Relaxed structures from a DFT study of Sc on Ga's site at the threading screw (c-type) dislocation in GaN (P63mc)

They can include metastable forms and reference structures, such as a clean host or a free molecule. Learned potentials proposed many of the starting structures, and made any amorphous part.

The defect in the dipole's cell (Ga335N336Sc, charge -2), relaxed in r2SCAN:
672
Lattice="17.5781 -19.2567 2.5678 20.6375 19.2567 -2.5087 0 0 10.3674" pbc="T T T"
N 15.381 13.302 -1.393
N 16.965 10.536 -1.337
N 23.312 10.566 -1.3
N 24.9 13.328 -1.289
N 20.14 10.551 -1.241
N 18.554 13.309 -1.19
N 21.728 13.324 -1.16
N 20.128 16.083 -0.952
N 23.303 16.092 -0.99
Ga 13.746 8.71 -0.914
Ga 26.519 8.724 -0.885
Ga 15.344 11.461 -0.8
Ga 15.339 5.956 -0.654
Ga 24.914 5.99 -0.674
Ga 16.938 8.707 -0.681
Ga 23.325 8.728 -0.664
Ga 24.926 11.473 -0.729
Ga 20.133 8.717 -0.595
Ga 18.536 11.46 -0.618
Ga 21.731 11.47 -0.595
Ga 16.938 14.21 -0.58
Ga 18.536 5.965 -0.506
Ga 21.729 5.976 -0.511
Ga 20.13 14.213 -0.461
Ga 23.325 14.22 -0.508
Ga 23.323 3.237 -0.351
Ga 16.946 3.216 -0.323
Ga 20.137 3.224 -0.277
N 4.259 3.245 -0.249
Ga 18.52 16.957 -0.248
Ga 21.711 16.964 -0.226
Ga 12.195 0.465 0.026
Ga 15.376 0.469 -0.003
Ga 18.555 0.472 0.008
Ga 21.725 0.482 0.015
N 32.832 3.243 0.017
N 7.499 3.235 0.062
N 9.266 0.391 0.238
Ga 2.641 2.291 0.233
Ga 23.374 -2.261 0.379
Ga 5.833 2.29 0.356
Ga 34.461 2.273 0.372
N 28.242 -3.163 0.476
Ga 13.821 -2.284 0.486
N 9.052 5.957 0.506
N 31.233 5.968 0.481
Ga 26.56 -2.224 0.589
Ga 31.258 2.23 0.648
N 29.594 3.215 0.631
N 10.618 8.711 0.699
N 29.655 8.729 0.74
Ga 24.977 -5.004 0.783
N 8.95 -3.148 0.781
N 10.737 3.22 0.813
N 7.433 -5.927 0.923
Ga 12.242 -5.027 0.912
Ga 10.634 -2.246 0.943
Ga 9.051 2.389 0.877
Ga 7.395 5.038 0.876
Ga 32.871 5.015 0.864
N 28.062 5.963 0.933
N 12.217 5.951 0.976
N 13.789 8.701 1.042
Ga 10.649 -7.776 1.146
Ga 26.567 -7.766 1.082
N 31.38 -3.158 1.135
N 26.484 8.73 1.071
Ga 28.147 -4.97 1.185
Ga 8.985 7.789 1.153
N 15.393 11.438 1.153
N 24.902 11.494 1.226
N 5.821 -3.166 1.319
N 26.475 3.178 1.326
Ga 29.71 4.998 1.313
N 15.365 5.924 1.303
N 24.893 5.958 1.28
N 16.961 8.686 1.273
N 23.31 8.721 1.29
N 18.558 11.457 1.335
Ga 29.736 -7.771 1.445
Ga 9.064 -4.989 1.367
N 13.793 3.141 1.443
Ga 10.58 5.031 1.395
N 18.544 5.933 1.449
N 21.722 5.947 1.444
N 20.136 8.704 1.358
N 21.728 11.478 1.358
N 16.992 14.214 1.373
N 23.318 14.25 1.446
Ga 7.478 -7.776 1.502
N 34.534 -3.176 1.5
Ga 29.734 -2.176 1.527
Ga 12.16 7.796 1.54
Ga 28.112 7.789 1.549
N 20.149 14.233 1.491
N 16.962 3.168 1.634
N 23.32 3.182 1.608
Ga 13.754 10.546 1.648
Ga 31.324 -5.018 1.673
N 7.169 -0.374 1.667
N 28.241 0.345 1.651
N 20.141 3.179 1.679
Ga 26.524 10.557 1.719
N 18.571 16.993 1.705
N 21.733 17.002 1.727
Ga 5.879 -5.035 1.788
N 4.178 -0.391 1.808
Ga 28.12 2.281 1.809
Ga 26.525 5.044 1.816
Ga 15.342 7.788 1.842
Ga 15.373 13.261 1.836
Ga 7.401 -2.255 1.893
N 1.045 -0.41 1.852
N 32.926 -0.394 1.901
N 36.1 -0.413 1.907
N 24.954 0.412 1.929
Ga 13.746 5.033 1.873
Ga 24.928 7.804 1.851
Ga 16.95 10.528 1.893
Ga 23.335 10.556 1.929
Ga 24.934 13.313 1.939
N 12.247 0.294 1.981
N 15.403 0.397 1.952
N 18.572 0.419 1.962
N 21.754 0.424 1.968
Ga 18.542 7.79 1.999
Ga 21.737 7.8 2.003
Ga 20.142 10.543 1.989
Ga 18.55 13.281 2.039
Ga 32.912 -2.309 2.15
N 29.511 -0.293 2.068
Ga 12.226 2.223 2.06
Ga 16.944 5.044 2.101
Ga 23.335 5.052 2.082
Ga 21.739 13.299 2.069
Ga 4.255 -2.281 2.19
N 2.628 2.354 2.188
Ga 20.141 5.05 2.164
Ga 23.334 16.054 2.237
N 15.415 -16.023 2.301
N 18.625 -16.018 2.251
N 17.007 -2.337 2.281
N 20.197 -2.329 2.261
N 23.403 -2.328 2.336
Ga 8.808 0.346 2.311
Ga 15.375 2.291 2.322
Ga 24.941 2.306 2.277
N 5.81 2.382 2.305
N 34.447 2.356 2.33
Ga 20.142 16.041 2.277
N 13.832 -2.361 2.437
Ga 18.557 2.301 2.399
Ga 21.748 2.307 2.393
N 17.008 -13.287 2.506
N 20.217 -13.281 2.513
N 18.606 -5.072 2.487
N 21.804 -5.065 2.534
N 18.609 -10.548 2.61
N 17.008 -7.813 2.634
N 20.209 -7.807 2.62
N 15.414 -5.082 2.588
N 26.649 -2.362 2.559
Ga 2.614 0.464 2.589
Ga 5.725 0.476 2.587
N 31.223 2.413 2.639
N 13.799 -13.284 2.663
N 23.428 -13.284 2.695
N 15.405 -10.551 2.69
N 21.815 -10.543 2.687
N 25.005 -5.05 2.738
Ga 16.997 -0.453 2.702
Ga 20.174 -0.446 2.701
Ga 23.368 -0.433 2.722
Ga 26.579 -0.433 2.709
Ga 31.358 0.524 2.654
Ga 34.514 0.455 2.67
Ga 37.673 0.455 2.66
Ga 17.024 -16.971 2.8
N 13.811 -7.818 2.8
N 23.41 -7.799 2.757
Ga 13.841 -0.459 2.757
N 8.964 2.272 2.832
N 7.423 5.064 2.829
N 32.845 5.07 2.821
N 12.2 -10.539 2.916
N 25.016 -10.544 2.92
N 12.23 -5.092 2.865
N 10.68 -2.421 2.902
N 26.602 -7.79 3.039
Ga 18.611 -3.201 2.98
Ga 21.802 -3.187 3.013
Ga 4.206 3.215 2.977
Ga 15.418 -14.229 3.129
Ga 18.61 -14.22 3.062
Ga 21.797 -14.216 3.15
N 10.609 -7.774 3.103
N 28.208 -5.052 3.147
Ga 15.439 -3.212 3.07
Ga 10.717 -0.535 3.111
N 9.03 7.772 3.111
Ga 17.015 -11.473 3.242
Ga 20.203 -11.463 3.244
Ga 17.024 -5.963 3.207
Ga 20.206 -5.95 3.184
Ga 25.014 -3.153 3.187
Ga 32.847 3.177 3.245
Ga 15.429 -8.723 3.347
Ga 18.612 -8.713 3.261
Ga 21.797 -8.702 3.326
Ga 23.393 -5.935 3.311
N 9.012 -4.994 3.328
Ga 7.379 3.184 3.274
N 29.625 5.021 3.278
Ga 13.827 -11.475 3.395
Ga 23.386 -11.46 3.406
N 29.786 -7.794 3.403
Ga 13.851 -5.979 3.388
Ga 12.301 -3.244 3.368
N 10.624 4.975 3.357
Ga 24.977 -8.699 3.54
N 7.434 -7.757 3.459
N 29.953 -2.457 3.488
N 12.2 7.756 3.498
N 28.065 7.792 3.505
Ga 12.237 -8.714 3.576
Ga 26.563 -5.932 3.606
N 31.423 -5.089 3.623
N 13.789 10.527 3.604
Ga 10.647 -11.48 3.687
Ga 10.655 -5.941 3.731
N 5.851 -4.982 3.746
Ga 28.216 -3.21 3.713
Ga 8.978 5.934 3.73
Ga 31.275 5.925 3.708
N 26.49 10.561 3.675
N 27.932 2.23 3.756
N 13.789 4.989 3.83
N 26.45 5.039 3.768
N 15.372 7.764 3.798
N 24.892 7.803 3.803
N 16.973 10.524 3.846
N 15.402 13.273 3.789
Ga 9.062 -8.705 3.906
Ga 28.15 -8.7 3.871
N 7.436 -2.172 3.852
Ga 29.599 3.175 3.881
Ga 10.571 8.711 3.926
N 20.147 10.542 3.942
N 23.317 10.56 3.882
N 24.905 13.324 3.895
Ga 29.753 -5.953 4.033
Ga 9.083 -3.17 3.985
N 12.236 2.179 4.004
Ga 10.563 3.144 4.005
N 23.296 5.034 4.035
N 18.551 7.776 3.952
N 21.724 7.791 3.956
Ga 29.699 8.706 3.967
N 18.572 13.289 3.992
N 21.737 13.316 4.023
N 33.023 -2.294 4.082
N 4.268 -2.233 4.146
N 16.958 5.013 4.055
N 20.13 5.027 4.116
Ga 7.481 -5.938 4.151
Ga 29.713 -0.661 4.158
N 24.856 2.265 4.227
Ga 12.15 5.94 4.203
Ga 28.101 5.953 4.16
N 20.155 16.069 4.231
N 23.315 16.087 4.193
N 15.372 2.248 4.275
N 21.707 2.273 4.345
Ga 13.746 8.705 4.27
Ga 26.521 8.718 4.299
Ga 31.407 -3.297 4.394
N 18.543 2.265 4.352
Ga 15.351 11.444 4.385
Ga 5.904 -3.18 4.544
N 2.67 0.506 4.539
N 5.863 0.539 4.518
Ga 15.339 5.954 4.53
Ga 24.918 5.978 4.507
Ga 16.941 8.7 4.504
Ga 23.329 8.722 4.519
Ga 24.929 11.469 4.454
N 26.302 -0.574 4.619
N 31.347 0.379 4.603
N 34.561 0.51 4.594
N 37.712 0.498 4.609
Ga 26.505 3.229 4.571
Ga 20.137 8.711 4.589
Ga 18.544 11.447 4.567
Ga 21.736 11.464 4.588
Ga 16.955 14.179 4.61
Ga 34.546 -3.241 4.747
N 13.767 -0.51 4.712
N 16.958 -0.493 4.655
N 20.127 -0.488 4.652
N 23.267 -0.491 4.665
Ga 13.736 3.205 4.666
Ga 18.537 5.962 4.678
Ga 21.731 5.971 4.674
Ga 20.139 14.203 4.721
Ga 23.33 14.216 4.675
N 17.014 -16.912 4.756
Ga 23.32 3.23 4.839
N 18.585 -3.231 4.934
Ga 7.514 -0.404 4.905
N 4.257 3.244 4.934
Ga 16.944 3.216 4.861
Ga 20.134 3.223 4.908
Ga 18.55 16.943 4.926
N 18.609 -14.172 5.016
N 15.383 -3.236 5.026
N 21.786 -3.229 4.968
Ga 32.958 -0.515 5.035
Ga 4.273 -0.449 5.041
Ga 27.908 0.41 5.013
Ga 21.726 16.961 4.956
N 15.408 -14.18 5.085
N 21.805 -14.163 5.103
N 20.203 -5.968 5.138
N 25.001 -3.233 5.147
Ga 1.08 -0.46 5.078
Ga 36.115 -0.468 5.133
N 10.466 -0.406 5.09
N 17.006 -11.443 5.195
N 20.209 -11.437 5.197
N 18.606 -8.706 5.214
N 16.998 -5.971 5.161
Ga 12.194 0.464 5.209
Ga 15.374 0.469 5.18
Ga 18.55 0.47 5.19
Ga 21.714 0.478 5.194
Ga 24.859 0.483 5.174
N 7.499 3.236 5.245
N 32.773 3.179 5.21
N 13.803 -11.448 5.35
N 15.402 -8.709 5.301
N 21.811 -8.705 5.28
N 13.792 -5.968 5.345
N 23.41 -5.968 5.267
N 12.164 -3.21 5.332
N 23.412 -11.445 5.36
N 9.268 0.392 5.42
Ga 2.639 2.29 5.415
Ga 15.409 -16.064 5.533
Ga 18.603 -16.05 5.479
N 12.197 -8.708 5.532
N 25.016 -8.712 5.497
Ga 16.999 -2.286 5.509
Ga 20.184 -2.28 5.488
Ga 5.833 2.29 5.539
N 10.604 -11.471 5.645
N 26.624 -5.949 5.565
Ga 23.375 -2.265 5.558
Ga 34.44 2.253 5.561
Ga 17.009 -13.306 5.735
Ga 20.194 -13.295 5.742
N 10.591 -5.94 5.691
Ga 18.605 -5.037 5.717
N 28.279 -3.15 5.675
Ga 13.82 -2.285 5.669
N 9.051 5.956 5.69
N 31.215 5.951 5.666
Ga 18.604 -10.546 5.84
N 28.197 -8.723 5.828
Ga 20.201 -7.788 5.849
Ga 15.421 -5.043 5.818
Ga 21.793 -5.029 5.762
Ga 26.567 -2.242 5.793
N 29.519 3.185 5.831
Ga 13.823 -13.313 5.888
Ga 23.378 -13.296 5.92
Ga 15.419 -10.555 5.919
Ga 21.792 -10.54 5.916
N 9.02 -8.704 5.862
Ga 17.014 -7.796 5.865
Ga 31.155 2.168 5.879
N 10.617 8.711 5.883
N 29.654 8.729 5.923
Ga 13.828 -7.799 6.03
Ga 23.388 -7.782 5.986
N 29.799 -5.953 5.99
Ga 24.976 -5.014 5.965
N 8.952 -3.15 5.964
N 10.737 3.221 5.996
Ga 32.849 4.986 6.035
Ga 12.231 -10.558 6.143
Ga 24.979 -10.543 6.147
N 7.434 -5.93 6.107
Ga 12.241 -5.029 6.096
Ga 10.635 -2.246 6.126
Ga 9.051 2.39 6.06
Ga 7.394 5.038 6.059
N 28.053 5.971 6.114
N 12.217 5.951 6.16
N 13.788 8.704 6.226
Ga 10.648 -7.78 6.33
Ga 26.57 -7.766 6.265
N 31.464 -3.227 6.321
Ga 8.985 7.788 6.337
N 26.481 8.735 6.255
N 15.39 11.441 6.339
Ga 28.164 -4.969 6.369
N 24.9 11.498 6.41
N 5.826 -3.168 6.502
N 26.413 3.258 6.52
Ga 29.689 4.982 6.504
N 15.363 5.926 6.486
N 24.869 5.988 6.46
N 16.959 8.689 6.458
N 20.131 8.709 6.542
N 23.301 8.734 6.472
N 18.553 11.463 6.52
N 21.723 11.484 6.542
Ga 29.739 -7.777 6.631
Ga 9.065 -4.991 6.551
N 13.791 3.142 6.627
Ga 10.58 5.032 6.579
N 18.539 5.937 6.632
N 21.712 5.955 6.627
N 16.978 14.223 6.566
N 23.314 14.252 6.631
Ga 7.479 -7.779 6.685
N 34.589 -3.23 6.698
Ga 29.882 -2.18 6.742
Ga 12.159 7.797 6.724
Ga 28.111 7.793 6.732
N 20.142 14.236 6.676
N 7.175 -0.375 6.849
N 27.692 0.494 6.834
N 16.955 3.17 6.818
N 23.289 3.197 6.792
Ga 13.75 10.55 6.831
Ga 31.351 -5.052 6.868
N 33.266 -0.493 6.917
N 20.126 3.185 6.863
Ga 26.522 10.561 6.903
N 18.554 16.994 6.884
N 21.724 17.002 6.912
Ga 5.882 -5.037 6.971
N 1.087 -0.414 7.032
N 4.193 -0.393 6.99
Ga 26.499 5.087 7
Ga 15.34 7.79 7.026
Ga 24.918 7.822 7.034
Ga 15.362 13.267 7.023
Ga 7.405 -2.256 7.076
N 36.219 -0.429 7.085
N 15.395 0.398 7.135
N 18.55 0.421 7.145
N 21.694 0.428 7.148
N 24.798 0.412 7.124
Ga 27.995 2.266 7.055
Ga 13.745 5.034 7.056
Ga 16.946 10.532 7.077
Ga 23.33 10.564 7.113
Ga 24.931 13.315 7.123
N 30.322 -0.397 7.187
N 12.243 0.294 7.165
Ga 12.224 2.223 7.243
Ga 18.539 7.794 7.183
Ga 21.732 7.807 7.186
Ga 20.137 10.548 7.173
Ga 18.541 13.291 7.224
Ga 32.969 -2.308 7.298
Ga 16.941 5.046 7.284
Ga 20.136 5.053 7.347
Ga 23.326 5.063 7.265
Ga 21.734 13.303 7.253
N 18.62 -16.02 7.435
Ga 4.263 -2.282 7.373
N 20.18 -2.331 7.445
Ga 24.911 2.308 7.437
N 2.635 2.355 7.372
Ga 23.328 16.056 7.421
N 15.4 -16.028 7.492
N 16.999 -2.338 7.464
N 23.365 -2.335 7.518
Ga 8.812 0.347 7.494
Ga 15.371 2.291 7.505
N 34.457 2.335 7.531
N 5.814 2.382 7.489
Ga 20.128 16.043 7.459
N 13.828 -2.361 7.621
Ga 18.549 2.302 7.582
Ga 21.73 2.308 7.574
N 17.002 -13.29 7.69
N 20.215 -13.283 7.697
N 18.6 -5.076 7.671
N 21.793 -5.073 7.717
N 13.782 -13.303 7.844
N 18.606 -10.551 7.794
N 17.004 -7.817 7.818
N 20.205 -7.812 7.803
N 15.41 -5.084 7.772
N 26.579 -2.345 7.764
Ga 34.658 0.415 7.842
Ga 2.637 0.465 7.774
Ga 5.734 0.476 7.771
Ga 37.737 0.458 7.849
N 23.427 -13.286 7.878
N 15.399 -10.559 7.873
N 21.813 -10.547 7.871
N 23.405 -7.806 7.941
N 24.988 -5.063 7.92
Ga 13.836 -0.459 7.941
Ga 16.984 -0.454 7.887
Ga 20.14 -0.448 7.887
Ga 23.282 -0.439 7.908
Ga 26.447 -0.401 7.894
N 31.227 2.542 7.862
Ga 17.017 -16.974 7.981
N 13.808 -7.821 7.984
N 12.229 -5.093 8.049
Sc 31.783 0.553 7.958
N 8.966 2.273 8.015
N 7.424 5.065 8.013
N 32.867 5.128 7.989
N 12.194 -10.546 8.1
N 25.013 -10.549 8.103
N 10.678 -2.422 8.086
Ga 18.607 -14.221 8.244
N 26.594 -7.801 8.221
Ga 18.6 -3.206 8.163
Ga 21.779 -3.197 8.196
Ga 4.21 3.217 8.161
Ga 15.411 -14.233 8.311
Ga 21.795 -14.217 8.333
N 10.608 -7.775 8.287
N 28.177 -5.069 8.324
Ga 15.434 -3.214 8.254
Ga 10.717 -0.536 8.296
N 9.031 7.773 8.295
Ga 17.012 -11.476 8.425
Ga 20.2 -11.465 8.427
Ga 18.609 -8.716 8.444
Ga 17.02 -5.966 8.391
Ga 20.199 -5.956 8.368
Ga 24.966 -3.169 8.36
Ga 32.873 3.262 8.429
Ga 15.425 -8.729 8.53
Ga 21.793 -8.707 8.51
Ga 23.38 -5.944 8.496
N 9.011 -4.993 8.512
Ga 7.381 3.185 8.458
N 10.625 4.976 8.541
N 29.622 5.063 8.461
Ga 13.819 -11.486 8.576
Ga 23.384 -11.463 8.589
N 7.434 -7.756 8.643
N 29.781 -7.789 8.588
Ga 13.848 -5.982 8.572
Ga 12.299 -3.245 8.552
Ga 24.971 -8.706 8.724
N 29.849 -2.531 8.663
N 12.201 7.758 8.682
N 28.062 7.805 8.689
Ga 12.234 -8.718 8.759
Ga 26.545 -5.946 8.787
N 31.416 -5.085 8.818
N 13.787 10.535 8.787
Ga 10.641 -11.49 8.87
Ga 10.654 -5.942 8.915
N 5.849 -4.981 8.93
Ga 28.134 -3.218 8.868
Ga 8.979 5.935 8.914
Ga 31.28 5.946 8.887
N 26.487 10.567 8.859
N 7.434 -2.172 9.036
Ga 29.765 -0.609 9.031
N 27.966 2.303 9.003
Ga 29.66 3.206 9.028
N 13.79 4.99 9.014
N 26.447 5.067 8.957
N 15.371 7.768 8.982
N 24.887 7.814 8.989
Ga 9.062 -8.705 9.09
Ga 28.147 -8.7 9.054
N 18.548 7.781 9.136
N 21.72 7.797 9.14
Ga 10.571 8.713 9.11
Ga 29.736 -5.942 9.211
Ga 9.081 -3.17 9.169
N 12.238 2.18 9.188
Ga 10.565 3.145 9.19
N 16.958 5.015 9.239
N 23.295 5.043 9.219
Ga 29.699 8.714 9.15
Ga 7.479 -5.937 9.335
N 4.264 -2.232 9.33
N 32.966 -2.242 9.269
N 20.13 5.029 9.301
Ga 28.104 5.967 9.344
N 24.863 2.285 9.397
Ga 12.152 5.941 9.387
N 15.374 2.249 9.459
N 18.546 2.266 9.536
N 21.713 2.275 9.53
Ga 31.351 -3.27 9.556
Ga 5.901 -3.179 9.728
N 2.666 0.505 9.726
N 5.861 0.538 9.703
Ga 26.498 3.26 9.74
N 16.962 -0.492 9.841
N 20.137 -0.485 9.841
N 34.526 0.485 9.81
N 37.704 0.497 9.801
Ga 13.738 3.205 9.849
N 17.027 -16.91 9.94
Ga 34.507 -3.214 9.909
N 13.769 -0.509 9.897
N 23.289 -0.484 9.862
N 26.399 -0.474 9.87
Ga 28.052 0.489 10.014
N 31.332 0.493 9.998
N 18.586 -3.23 10.118
Ga 7.513 -0.405 10.09
N 18.613 -14.168 10.199
N 15.384 -3.234 10.21
N 21.788 -3.226 10.153
Ga 4.271 -0.45 10.226
N 15.414 -14.174 10.267
N 21.807 -14.162 10.287
N 17 -5.968 10.345
N 20.204 -5.966 10.323
N 25 -3.218 10.323
Ga 1.076 -0.462 10.267
Ga 32.91 -0.484 10.331
Ga 36.11 -0.476 10.323
N 10.466 -0.405 10.276
Ga 24.877 0.514 10.337
N 17.009 -11.44 10.379
N 20.211 -11.435 10.38
N 18.607 -8.704 10.398
N 13.811 -11.429 10.53
N 23.412 -11.444 10.544
N 15.405 -8.702 10.484
N 21.812 -8.703 10.464
N 13.793 -5.965 10.528
N 23.412 -5.963 10.453
N 12.164 -3.208 10.516
Ga 15.422 -16.058 10.712
Ga 18.612 -16.044 10.662
N 12.198 -8.701 10.715
N 25.014 -8.712 10.681
N 26.615 -5.951 10.749
Ga 17 -2.284 10.694
Ga 20.186 -2.279 10.673
N 10.607 -11.454 10.826
Ga 17.015 -13.302 10.919
Ga 20.198 -13.292 10.926
N 10.591 -5.937 10.874
Ga 18.606 -5.035 10.901
Ga 21.793 -5.026 10.948
Ga 18.607 -10.544 11.024
N 9.02 -8.698 11.046
N 28.195 -8.72 11.012
Ga 17.017 -7.791 11.049
Ga 20.202 -7.786 11.034
Ga 15.422 -5.041 11.002
Ga 13.842 -13.287 11.072
Ga 23.38 -13.295 11.105
Ga 15.426 -10.544 11.103
Ga 21.794 -10.538 11.1
Ga 13.83 -7.795 11.214
Ga 23.389 -7.778 11.17
N 29.785 -5.944 11.171
Ga 12.235 -10.549 11.326
Ga 24.979 -10.543 11.331
